DFT results

- gaseous InCl2(hfac)⁺, doublet, cation of: dichloro(hexafluoroacetylacetonato)indium: ωB97X-D3(BJ) ZPE correction 1.868 eV
- gaseous W(CO)5(NMe3), name: pentacarbonyl(trimethylamine)tungsten: ωB97X-D3(BJ) ZPE correction 4.529 eV
- gaseous V(NtBu)F3⁺, doublet, cation of: (tert-butylimido)trifluorovanadium: ωB97X-D3(BJ) (remark: the ion is at best metastable) ZPE correction 3.591 eV
- gaseous Fe(CO)3(PF3)⁺, doublet, cation of: tricarbonyl(trifluorophosphine)iron: ωB97X-D3(BJ) (remark: a ground state's spin is unsure) ZPE correction 0.991 eV
- gaseous Se(NH2)(OtBu), name: amido(tert-butoxo)selenium: ωB97X-D3(BJ) ZPE correction 4.182 eV
- gaseous CrO2H(NMe2), name: (dimethylamido)hydridodioxochromium: ωB97X-D3(BJ) ZPE correction 2.672 eV
- gaseous BMe3(SMe2), name: (dimethyl sulfide)trimethylboron: ωB97X-D3(BJ) ZPE correction 5.274 eV
- gaseous V(NHMe)4⁻, triplet, anion of: tetrakis(methylamido)vanadium: ωB97X-D3(BJ) ZPE correction 5.759 eV
- gaseous Sn(OH)(iPr-amd), name: (N,N'-diisopropylacetamidinato)(hydroxo)tin: ωB97X-D3(BJ) ZPE correction 7.033 eV